Computed values

Compound; Space group; Case; Method; Remark; Result
initially clean, unterminated 4H-SiC(112̄0) after adsorbing 22.4 nm⁻² of H; -; reaction 1/2 H2(g) → H(surface), 1.07 nm² slab cell; RPBE//r2SCAN+rVV10; "r2SCAN+rVV10 missed its lab check on metals; a rebuilt layer, which a real surface needn't reach"; "mean reaction energy (from zero up to this coverage) -0.67 eV; mean reaction energy (from 18.7 per nm² up to this coverage) 0.22 eV"
phosphosilicate glass (PSG) with P:Si = 1:8 (Si₃₂P₄O₇₄ model); -; reaction Si-O + H2S → Si-SH + H-O of one molecule with one Si-O bond, for one 1.63 Å Si–O bond chosen for its low-energy transition state, attacked Si coordinated by 4 O, leaving O by 2 Si, Si–O–Si angle 127°; r2SCAN on r2SCAN+rVV10 geometries; "barely checked against measurements; the glass is a bond-switching model; probably about 0.2 eV too low, to judge by coupled cluster on molecules"; "transition-state energy (relative to the free gas and the empty glass) 1.34 eV; activation barrier (from the molecule's lowest state beside the bond) 1.37 eV"
the second intermediate in the aqueous cleavage of the Si-Si bond of SiH3-SiH3 (a cluster model of silicon) by F⁻; -; "6 further explicit waters, etchant at 1 mol/L, associative path; at this point: with the bond broken and a new group on the center"; ωB97M-V/SMD//B3LYP-D4; -; "Si-Si Wiberg bond order (bond to the leaving group) 0.06; intrinsic atomic orbital charge on the central Si 1.03 e; intrinsic atomic orbital charge on the leaving Si -0.24 e; Si-F Wiberg bond order (new bond) 0.56"
a-In–Ga–Zn–O with cation ratio In:Ga:Zn = 1:3:6; -; "O atom (of a hydroxyl; neighbours Ga at 1.88 Å (which has 4 O), Zn at 2.03 Å (4 O); H at 0.985 Å; 0.99 Å from the defect) at interstitial H (charge -1; as a hydroxyl; nearest metals Zn at 2.2 Å, Zn at 2.4 Å, Ga at 2.4 Å, Zn at 2.7 Å and Zn at 2.8 Å)"; r2SCAN ΔSCF; "a learned potential made the glass; metals trap two of the electrons, and in HSE06 such forms are almost never as stable as charge +1; includes a lasting rearrangement of the glass; without the cell's charged background, about 0.2 eV higher per unit of positive charge"; core-level O 1s binding-energy shift (relative to its element's mean in the defect-free film) 1.69 eV
pre-reaction complex of the gas-phase protolysis WO₂(CH₃O)Cl + CH₃OH → WO₂(CH₃O)₂ + HCl; -; total electron spin 0; PBE0-D3(BJ)//ωB97X-D3(BJ); not checked against measurements; enthalpy at 298 K relative to the separated reactants -49.7 kJ/mol
NbN; P6̄m2; Na impurity, chemical potentials bounded by the elemental phases or spontaneous vacancy formation, competing compounds not considered; optB86b-vdW on r2SCAN geometries; "not checked against measurements; a structure wasn't relaxed in its final electronic state"; "equilibrium activation energy of diffusion as an interstitial, from its most stable site (Nb-rich) 8.26 eV; equilibrium activation energy of diffusion as an interstitial, from its most stable site (N-rich) 10.93 eV"
monoclinic HfO₂; -; C_O-S_O pair, charge -1, spin 1/2, on the O site with 4 Hf at a mean 2.20 Å and the O site with 3 Hf at a mean 2.08 Å, about C1 symmetry, nucleus: O with 4 Hf at 2.12 to 2.31 Å, 2.76 Å from the atom with the most spin; PBEsol on HSE06 geometries; this charge is never the stable one; "isotropic ¹⁷O hyperfine coupling a -4.71 MHz; axial ¹⁷O hyperfine coupling b (A∥ = a + 2b) -2.18 MHz; quadrupole coupling eQVzz/h of ¹⁷O -0.89 MHz; net spin on the atom (in its Voronoi cell) 0.013 electrons"
F⁻-induced Si–Si bond scission in the silicon model cluster Si(OH)₃–Si(SiH₃)₃ in water; -; 3 additional explicit H₂O, etchant at 1 mol L⁻¹, associative reaction path; r2SCAN-D4/SMD//B3LYP-D4; this method missed its lab check; "Gibbs energy of the reactant complex relative to the separated reactants (25 °C) 4.8 kJ/mol; Gibbs energy of the first transition state relative to the separated reactants (Si-F forms, 25 °C) 38.6 kJ/mol; Gibbs energy of the first intermediate relative to the separated reactants (adduct, 25 °C) 21.0 kJ/mol; Gibbs energy of the second intermediate relative to the separated reactants (with the bond broken and a new group on the center, 25 °C) -17.8 kJ/mol; Gibbs energy of the third transition state relative to the separated reactants (H transfer, 25 °C) -10.2 kJ/mol; Gibbs energy of the product complex relative to the separated reactants (25 °C) -67.7 kJ/mol"
clean (0001) surface of ruthenium; -; one impact of a neutral 75 eV Ar atom, normally incident on a substrate at 0 K, aimed 0.1 Å off the outermost ruthenium atom, along a line 0.10 Å from top-layer ruthenium and 1.48 Å from ruthenium 2.0 Å beneath the top, depths from the outermost substrate atom, negative on the vacuum side; r2SCAN molecular dynamics; one trajectory, not a mean; "gain in potential energy (at 22.7 fs) 9.28 eV; gain in potential energy (at 29.4 fs) 17.39 eV; gain in potential energy (at 36.4 fs) 22.78 eV; gain in potential energy (at 43.3 fs) 15.53 eV; gain in potential energy (at 50.2 fs) 18.33 eV; gain in potential energy (at 93.8 fs) 40.96 eV"
monoclinic ZrO2; P21/c; Nb on Zr's site next to Sc on Zr's site, in its lowest form at each charge; r²SCAN; "the pair may not be bound; not checked against measurements"; "relaxation volume (charge -2, Fermi level at the valence band top) 2.9 Å³; relaxation volume (charge -2, Fermi level at the conduction band bottom) 2.7 Å³"
GaN in the flat-layer P6_3/mmc-type hexagonal structure (planarity imposed), with Sr on 4.17% and Si on 4.17% of cation sites; -; unstressed, disorder represented by a single Ga₄₄Sr₂Si₂N₄₈ quasirandom cell; r2SCAN+rVV10; -; "effective coordination number of N 3.5; mean bond length of N 1.941 Å"
SrO-terminated, hydroxylated and reconstructed tetragonal SrTiO₃(001) surface with two-Sr-bridging OH and lattice OH, after uptake of 5.0 HCl per nm²; -; 1.21 nm² slab cell; r2SCAN+rVV10; a rebuilt layer, which a real surface needn't reach; "mean Bader charge before the modification (surface Sr bonded to 1 Cl of the added atoms) 1.63 e; mean Bader charge after the modification (surface Sr bonded to 1 Cl of the added atoms) 1.62 e; mean length of the intact back bonds to O before the modification (surface Sr bonded to 1 Cl of the added atoms) 2.610 Å; mean length of the intact back bonds to O after the modification (surface Sr bonded to 1 Cl of the added atoms) 2.649 Å"
second transition state in the aqueous cleavage of the Si-Si bond of SiH2(OH)-SiH3 (a cluster model of silicon) by HF with H3O⁺; -; "3 further explicit waters, etchant at 1 mol/L, its parts already together, associative path; at this point: Si-Si breaks and 3 H transfers"; ωB97M-V/SMD//B3LYP-D4; -; "Si-Si Wiberg bond order (bond to the leaving group) 0.37; intrinsic atomic orbital charge on the central Si 1.30 e; intrinsic atomic orbital charge on the leaving Si -0.14 e"
diamond (Fd-3m) with Sb on 1.56% of the C sites (2.8×10²¹ cm⁻³); -; periodic array of neutral dopants, at the undoped r2SCAN lattice, no spin-orbit coupling; r²SCAN; not checked against measurements; dopant scattering potential for electrons (rms matrix element times cell volume, between states 0.88 Å⁻¹ apart and 0.00 eV from the band edge) 46 eV Å³
α-cristobalite SiO₂(101) with OSiMe3 and OH coverages of 2.4 and 2.4 nm⁻²; -; "O atom (in a molecule with no bond to the surface; bonded to C; accepting an H bond from O) of intact adsorbed butanal, surface coverage 0.61 nm⁻²"; r2SCAN ΔSCF on r2SCAN+rVV10 geometries; "not checked against measurements; one of several forms of this termination; at best metastable, as a reacted form is lower; less sure, as electrons probably drifted into a level that the hole pulls down"; "core-level O 1s binding-energy shift (relative to O bonded to C in gaseous butanal) -0.72 eV; final-state (screening) part of the O 1s shift (relative to O bonded to C in gaseous butanal) -1.23 eV"
S vacancy near the interface of amorphous HfO₂ on single-layer MoS₂; -; 1.5 Å into the monolayer MoS2 from interface 1, total charge +2, reaction: H in the S vacancy + H on a nearby anion → the vacancy + H2; r2SCAN+rVV10 + transition-state theory with a kT/h prefactor; "one path at one site in one model; the H2 is bound to the site; not checked against measurements"; "log10 of the zero-point-corrected forward rate per second (at 125 °C) 9.8; log10 of the zero-point-corrected forward rate per second (at 400 °C) 11.3"
non-crystalline Al₂O₃ confined between the (001) faces of two TiN electrodes; -; "O atom (bonded to 3 Al at 1.77 to 1.87 Å; 3.3 Å from the defect's centre; 5.4 Å into the amorphous Al2O3 from the electrode's outer plane) at an O vacancy (2.2 Å into the amorphous Al2O3 from the electrode's outer plane) in a stack"; r2SCAN ΔSCF; "atoms' shifts narrowly missed their lab check; one small model of the interface; the stack has a lower, rebuilt form; the shift's zero is unsure by a few tenths of an eV"; core-level O 1s binding-energy shift (relative to the mean line 3 to 5.5 Å from the metal in the amorphous Al2O3 without the defect) -0.19 eV
reaction HI* → H* + I* on Al-terminated θ-CuAl2(001) precovered with 6.8 I per nm²; -; slab cell with a surface area of 1.46 nm²; optB88-vdW//rev-vdW-DF2; "not checked against measurements; the surface itself rearranges"; reaction energy (each species adsorbed separately) -0.31 eV
fluorinated wurtzite ZnO(10-10), with 11.9 F per nm²; -; ligand transfer F* + AlF(CH3)2 → CH3* + AlF2(CH3), which hands CH3 to a top Zn atom (originally bonded to 4 F and 1 O), 1.34 nm² cell; r2SCAN+rVV10; the surface is metastable, as it has a lower form; "Bader charge of the reacting Zn atom at the transition state 1.32 e; Bader charge of the reacting F atom at the transition state -0.89 e; Bader charge of the reacting Al atom at the transition state 2.51 e; Bader charge of the reacting C atom at the transition state -0.57 e"
GaAs; F4̄3m; ordered Se-for-As substitution (1 per 8 As sites), neutral Ga₈As₇Se supercell, space group F4̄3m, uniaxial tension along [111], all other stress components relaxed; RPBE; -; "true tensile stress (at 1% tensile strain) 0.70 GPa; true tensile stress (at 2.5% tensile strain) 1.88 GPa; true tensile stress (at 5% tensile strain) 3.72 GPa; true tensile stress (at 7.5% tensile strain) 5.43 GPa; true tensile stress (at 10% tensile strain) 6.76 GPa; true tensile stress (at 11.2% tensile strain) 7.13 GPa"
one added water molecule (whole or as two hydroxyls) in amorphous Ga-Zn oxide (Ga:Zn = 5:1); -; at a site beside a void where it rests at charge 0 as a whole molecule, with O bonded to Ga at 2.05 Å; HSE06 (relaxed in HSE06); "a learned potential made the glass; not checked against measurements, and a related check on crystals missed; one site in one model; includes a lasting rearrangement of the glass"; energy as two hydroxyls less that as the whole molecule 0.44 eV
hydroxylated β-Ga₂O₃(010) surface (5.8 terminal OH nm⁻², 5.8 bridging OH nm⁻²); -; reaction O-H* + WF6 → O-WF5* + HF (first ligand exchange), in-plane supercell area 1.37 nm²; HSE06-D3(BJ)//r2SCAN+rVV10; not checked against measurements; "reaction energy (from the separated reactants to the separated products) -0.66 eV; reaction energy (from the separated reactants to the separated products, at the best site found) -1.05 eV; reaction energy (from the separated reactants to the adsorbed products, before desorption) -1.15 eV; desorption energy of the gaseous product 0.49 eV"
Ir(111)-(2×2)-O (θ = 1/4, fcc sites); -; "Cl atom (bonded to W; Cl-W 2.30 Å) of intact adsorbed WOCl4, surface coverage 0.98 nm⁻²"; RPBE ΔSCF on r2SCAN+rVV10 geometries; "its lab check passed, but had no case like this; partly dissociated, with a bond stretched by over 18%; at best metastable, as a reacted form is lower; a bond of the surface opens"; core-level Cl 2p3/2 binding energy (from the Fermi level, calibrated to one measured line) 197.74 eV
gaseous YCl3(NCMe)⁻; -; doublet, rearranged, anion of: (acetonitrile)trichloroyttrium; ωB97X-D3(BJ); -; "Hirshfeld charge on the Y atom 0.53 e; Hirshfeld charge on each Cl atom -0.40 e; Hirshfeld spin population on the Y atom 0.15; Hirshfeld spin population on each Cl atom 0.01"
amorphous InGaZnO₄ generated with a cooling rate of 3 K/ps; -; "In atom (bonded to 6 O; 3.10 Å from the defect) at interstitial H (charge -1; as H on metal; nearest metals In at 1.8 Å, Zn at 2.5 Å, Ga at 2.9 Å, In at 3.1 Å and Ga at 3.1 Å)"; HSE06 on r2SCAN geometries; "such values missed their lab check, which had only other elements; a learned potential made the glass; usually not the lowest form at this charge; includes a lasting rearrangement of the glass"; quadrupole coupling C_Q of ¹¹⁵In -269 MHz
TiSi2; Cmcm; Ir on Ti's site; r²SCAN; -; "Bader charge of Ir -1.88 e; magnetic moment of Ir 0 μB; relaxation volume 3.5 Å³; shortest Ir-Si distance 2.39 Å"
O interstitial near the amorphous Al₂O₃/amorphous InGaZn₄O₇ interface; -; site in a-Al₂O₃ at 0.1 Å from interface no. 1, bound to 2 O in the +2 state and to 2 Al plus 3 Zn in the -2 state; HSE06; "one site in one model; a metastable level; the glass itself may hold the carrier; not converged with the cell's size; its depth differs with its charge; this method missed its lab check"; "transition level above valence band of amorphous InGaZn4O7 (+1/0) 0.63 eV; transition level below conduction band of amorphous InGaZn4O7 (+1/0) 1.84 eV; transition level above valence band of amorphous Al2O3 (+1/0) 0.49 eV; transition level below conduction band of amorphous Al2O3 (+1/0) 4.95 eV"
amorphous In-Ga oxide (In:Ga = 2:1); -; mean spectrum of 8 random O atoms, defect-free, quenched sample 3, 1 eV broadening, energy scale calibrated to ZnO's measured peak; r2SCAN with a full core hole; "not checked against measurements; a learned potential made the glass"; "peak cross-section of the O K-edge absorption (1st of 2 peaks) 0.96 Mb; peak cross-section of the O K-edge absorption (2nd of 2 peaks) 0.73 Mb"
bare Pd(111); -; ordered monolayer of the thiol C6H6S (R-SH → RS* + ½ H2, R = phenyl), 5.09 molecules per nm², 2 per cell; rev-vdW-DF2; "this kind of calculation missed its lab check; r2SCAN+rVV10's magnetism here may be an artefact"; monolayer thickness (from the uncoated surface's top atom to the molecules', not counting H) 6.0 Å
hexafluoroacetylacetone (enol) adsorbed on β-Si3N4(0001) with 6.0 OH and 6.0 NH per nm²; -; intact molecule, surface coverage 0.67 nm^-2; RPBE-D3//r2SCAN+rVV10; "not checked against measurements; the surface is metastable, as it has a lower form"; adsorption energy (negative if bound) -0.53 eV
reaction Al(N(CH3)2)Cl2* → AlCl2* + N(CH3)2* on Al/Cu-terminated η2-CuAl(001) (axes b < c < a); -; -; optB88-vdW//rev-vdW-DF2; this method puts whole depositions too far uphill; reaction energy (each species adsorbed separately) 0.62 eV
HCOOH* dissociation to CHOH* + O* on N(CH₃)₂/Mo(321) with 3.6 N(CH₃)₂ species/nm²; -; slab cell with a surface area of 1.11 nm²; harmonic transition-state theory on RPBE//rev-vdW-DF2; any barrier to entering the layer is left out; log10 of the reaction probability per collision from the gas (300 °C, if the layer doesn't block it) -7.3